Computed values

lithium hydrosulfide (LiHS) [Ama2] / PBEsol+D3(BJ) (remark: doubtful: it includes the strain energy of another functional's geometry) / energy relative to the Pcca phase: 0.160 meV per atom